Computed values

## Ni4PtIrCo2Si8 [Pm]
r²SCAN results
remark: doubtful: it includes the strain energy of another functional's geometry
energy of mixing ΔE_mix (reference states: CoPtNi2Si4 and CoIrNi2Si4, both in space group P21/m): -0.932 meV atom⁻¹